Simulation summary

According to r²SCAN ΔSCF on r²SCAN+rVV10 geometries, a surface O atom (bonded to H and Si, and to Co of the adsorbate; level with the adsorbate-free surface's top heavy atom) beside the adsorbed product of the step O-Co(C5H5)* + HCOOH → O-Co(O2CH)* + CpH (earlier: CoCp2 binds at O-H and loses Cp as CpH) on α-cristobalite SiO2 (101) with silanol number αOH = 4.9 nm⁻² (single silanols) (coverage 0.61 per nm²) (remark: its lab check passed, but had no case like this; the product may have lower forms) has an O 1s core ionization energy (relative to the vacuum level of the surface with no adsorbate, calibrated using one experimental peak) of 539.62 eV, a ΔEB(O 1s) relative to the substrate line of 1.64 eV, a ΔBE_initial(O 1s) vs. substrate peak of 1.42 eV and a final-state (screening) contribution to the O 1s binding energy shift from the substrate line of 0.22 eV.
According to HSE06 on r²SCAN geometries, an O atom (bonded to 2 In and 1 Ga; 1.74 Å from the defect) at interstitial H (charge -1; as a hydroxyl; nearest metals Ga at 2.4 Å, In at 2.4 Å, In at 2.5 Å, In at 2.7 Å and In at 3.5 Å) in amorphous indium-gallium oxide (3:1 In:Ga) (remark: such values missed their lab check; a learned potential made the glass; metals trap two of the electrons, and in HSE06 such forms are almost never as stable as charge +1; includes a lasting rearrangement of the glass) has a C_Q (e²qQ/h) of ¹⁷O of 4.46 MHz.
At the RPBE on r²SCAN geometries level, an excess P atom in non-crystalline Mo2C (relaxed from the largest voids, mean over sites) (remark: not checked against measurements; a learned potential made the glass) shows an incorporation energy with respect to bulk P of -0.17 eV.
At the DD-RSH-CAM level, the point defect Li_Ga in Ga3AlP4 in #215 (an ordered alloy) (remark: may be too deep) shows an acceptor ionization energy (0/-1) of 0.37 eV, a charge-state transition level (0/-1) under the CBM of 2.00 eV, a charge-state transition level (-1/-2) referenced to the VBM of 0.75 eV and a charge-state transition level (-1/-2) under the CBM of 1.62 eV.
At the ωB97M-V//r²SCAN+rVV10 level, N2H4 adsorbed on hydroxylated monoclinic HfO2(-111), with 2.3 terminal OH, 2.3 bridging OH and 2.3 H2O per nm² (coverage 0.76 per nm², intact) (remark: not checked against measurements) shows an E_ads (negative for stable adsorption) of -1.49 eV.
According to GGA-PBEsol, the band of the antisymmetric Si-N stretch of NH bonded to two Si (one mode per cell) at the reacting site after the step N-H* + Si(nPr)(OMe)3 → N-Si(nPr)(OMe)2* + MeOH on β-Si3N4(0001) with NH2 and NH coverages of 6.0 and 6.0 nm⁻² (1.5 nm² cell) (remark: not checked against measurements; the product may have lower forms; rough, from few k-points) has an infrared intensity per cell, sum of the two in-plane polarizations of 39 km/mol.
According to r²SCAN, AuAl2 in #225 (fluorite-type structure, in shear on (001) along [110], other stresses relaxed) (remark: past the first instability in r2SCAN) has a frequency of the softest non-translational phonon mode in a small supercell under 14% shear strain (negative values denote imaginary modes) of 1.15 THz and a frequency of the softest non-translational phonon mode in a small supercell under 22.8% shear strain (negative values denote imaginary modes) of -0.47 THz.
According to DD-r²SCAN, Zn on In's site next to Zr on In's site in bixbyite In2O3 in Ia-3 (in its lowest form at each charge) (remark: the supercell may bias an open shell's anisotropy; not checked against measurements) has a biaxial strain coefficient of the defect formation energy ((001) plane, tensile positive), lowest value over all orientations, charge state +1, Fermi energy at the valence-band edge of 7 meV/%, a (dE_f/dε_∥)_max over orientations, (001) biaxial strain, tension positive, q = +1, EF = E_VBM of 60 meV/%, a strain derivative of the defect formation energy for uniaxial stress along [110] (tensile strain positive), charge state +1, EF at the VBM, minimum over defect orientations of 0 meV/% and a max ∂E_form/∂ε for [110] uniaxial stress, tension positive, maximum taken over orientations, charge state q = +1, εF = VBM of 28 meV/%.
According to r²SCAN, the (Pt_Si + Li_i) complex in Si (charge -1, Cs symmetry, local vibrational mode: the only one, mainly a stretch of Si-Li) (remark: the ground state's spin is unsure) has a harmonic frequency of 526 cm-1 and an ω_harm (64-site cell, 1 k-point) of 533 cm-1.
According to DD-PBE0 on HSE06 geometries, Hf on La's site next to N on O's site in hexagonal La2O3 in P-3m1 (charge +1, spin 1/2, on the O site with 6 La at a mean 2.73 Å, about C1 symmetry, nucleus: La with 6 O at 2.35 to 2.75 Å and 1 N at 2.82 Å, 2.82 Å from the atom with the most spin) (remark: this charge is never the stable one; the isotropic part lacks core polarization) has an A_iso(¹³⁹La) of 15.2 MHz and a ¹³⁹La dipolar hyperfine term A_dip (A∥ = A_iso + 2A_dip) of 13.9 MHz.
At the RPBE ΔSCF on r²SCAN+rVV10 geometries level, a surface Mo atom (bonded to H and 10 Mo, and to Si of the adsorbate; level with the adsorbate-free surface's top heavy atom; one of 2 alike) beside intact adsorbed SiH3(NMe2) on bare Mo(110) slab (coverage 0.89 per nm²) (remark: its lab check passed, but had no case like this; at best metastable, as a reacted form is lower) shows a binding energy of the Mo 3d5/2 photoemission line (zero at the Fermi level, calibrated using one measured line) of 227.64 eV and a ΔEB(Mo 3d5/2) relative to the substrate line of -0.25 eV.
At the r²SCAN with HSE06 band edges level, the point defect F_As in InAl3As4 in #215 (an ordered alloy) (remark: such peaks were too low in GaN) shows a vertical emission energy for radiative electron capture by the +2 state of 0.85 eV.
At the TASK on r²SCAN geometries level, SrTiO3 in the cubic Pm-3m structure with 12.5% of the Ti atoms replaced by Mo (2.1×10²¹ cm⁻³) (periodic array of neutral dopants, at the undoped r2SCAN lattice, no spin-orbit coupling) (remark: not checked against measurements; its carriers are neither clearly free nor bound) shows a total magnetization per dopant atom of 2 Bohr magnetons, a local spin moment m_Mo of 1.37 Bohr magnetons and a contribution of Mo's neighbours to the magnetic moment of -0.09 Bohr magnetons.
According to r²SCAN, BAs in #216 (in uniaxial strain normal to (111), lateral lattice held) has a strain energy at 1.2% tensile strain of 2.1 meV atom⁻¹, a strain energy at 3% tensile strain of 12.7 meV atom⁻¹, a strain energy at 6% tensile strain of 47.6 meV atom⁻¹, a strain energy at 9% tensile strain of 100.0 meV atom⁻¹, a strain energy at 12% tensile strain of 164.6 meV atom⁻¹ and a strain energy at 15% tensile strain of 235.5 meV atom⁻¹.
At the r²SCAN level, a Ga atom (bonded to 5 O; 3.76 Å from the defect) at an O vacancy (charge +2; the missing O was bonded to 2 Ga and 1 Zn; nearest metals Ga at 2.0 Å, Ga at 2.3 Å, Ga at 2.6 Å, Zn at 2.7 Å and In at 3.4 Å) in amorphous InGaZnO_x (In/Ga/Zn molar ratio 1/4/1) (remark: such values missed their lab check; a learned potential made the glass; includes a lasting rearrangement of the glass) shows a ⁷¹Ga QCC (C_Q) of 9.8 MHz and an EFG asymmetry parameter η of 0.79.
At the r²SCAN level, antipolar orthorhombic Pbca Hf0.5Zr0.5O2 with a zinc cation fraction of 3.12% and a compensating oxygen-vacancy concentration of 1.56% of O sites (clamped to the polar phase's (001) plane at 0% biaxial strain, in its own lowest orientation, one quasi-random Zr16Hf15ZnO63 cell) (remark: not checked against measurements) shows an energy above the polar Pca2_1 film of -6.8 meV per formula unit.